Q: What does r2SCAN give for N substituting for S in a sheet of GeS (11.1% N) (remark: doubtful: a missing or small moment may come from starting with too little spin, or none)?
A: The work function Φ is 6.06 eV.

Task: estimate the HSE06 result for the (100) surface of VPd2NiGe2 (P21/m) (12.4 Å film).
Answer: work function Φ 4.66 eV

Q: What does GAM give for the (11-20) surface of LaIrZn (P-6m2) (6.5 Å film)?
A: The work function Φ is 3.47 eV.

Task: estimate the r2SCAN result for the (001) surface of AuAg3 (Cmcm) (4.7 Å film).
Answer: work function Φ 4.76 eV

Q: What does SCAN+rVV10 give for the (100) face of iridium platinum boride (IrPt2B2) (No. 12) (12.1 Å thick film)?
A: The work function Φ is 5.44 eV.

Task: estimate the HSE06 result for a (100) film of Ta4Rh5 (about 8 Å thick ({110} on the underlying cubic axes), with Cu for the outermost Rh).
Answer: work function Φ 4.25 eV

Q: What does SCAN+rVV10 give for the (11-20) surface of Sb3Te2 (R-3m) (10.5 Å film)?
A: The work function Φ is 4.81 eV.

Task: estimate the PBEsol result for Sc3SeS2(001) surface (No. 71) (22.2 Å thick film).
Answer: work function Φ 3.11 eV

Task: estimate the MS-PBEl result for intermetallic Ba3Ag4Sn2(001) surface (No. 12) (9.3 Å thick film).
Answer: work function Φ 3.33 eV

Task: estimate the r2SCAN+SOC result for the (11-20) face of strontium lanthanum copper arsenide (SrLaCu2As2) (No. 164) (4.2 Å thick film).
Answer: work function Φ 3.02 eV

Q: What does LDA give for intermetallic Hf2Au3(100) surface (No. 129) (8.8 Å thick film)?
A: The work function Φ is 4.30 eV.

Q: What does OFR2 give for the (001) surface of NbGe (P213) (7.6 Å film)?
A: The work function Φ is 4.04 eV.